First-principles data

yttrium orthoaluminate (space group Pnma), iron-on-aluminum substitution, 1 out of 8; r2SCAN (remark: doubtful: two programs disagree under PBEsol); substitution energy E_sub 4.51 eV
BaSr2Mg (space group C2/m), Cd substituting for Mg, 1 in 8; WC (remark: doubtful: it includes the strain energy of another functional's geometry); substitution energy E_sub -0.27 eV
CrPd2Au (space group P4/mmm), nickel-on-chromium substitution, 1 out of 8; r²SCAN+rVV10 (remark: doubtful: it includes the strain energy of another functional's geometry); substitution energy E_sub 0.76 eV
YAu2Si2 (space group I4/mmm), tin-on-silicon substitution, 1 out of 10; PET-OMat-S (machine-learned potential); substitution energy E_sub 0.61 eV